[DFT (LDA)] Na3Li(SO4)2·6H2O (space group R3c): bulk modulus = 42 GPa
[LAK] Mg3Al2Si3O12 (space group Ia-3d): bulk modulus = 174 GPa; vs measured: bulk modulus = 169 GPa (pyrope, 300 K)